DFT results

| formula | symmetry | system | theory | result |
|---|---|---|---|---|
| WO3 | Pbcn | (010) surface, ending in O over WO | DFT (r2SCAN) | vertical relaxation of surface oxygen (negative towards the centre of the slab) -0.14 Å |
| Ba2SnF8 | C2/m | (010) surface, ending in 2 F over Ba2SnF4 | DFT (r2SCAN) | vertical relaxation of surface fluorine (negative towards the centre of the slab) -0.12 Å |
| tetragonal Ti4IrAg intermetallic | P4/mmm | (101) surface, Ti termination above Ti and IrAg | DFT (r2SCAN) | vertical relaxation of surface titanium (negative towards the centre of the slab) -0.04 Å |
| (001) monoclinic NiPS3 surface | C2/m | 3 S termination above P | r2SCAN+rVV10 | vertical relaxation of surface sulfur (negative towards the centre of the slab) 0.01 Å |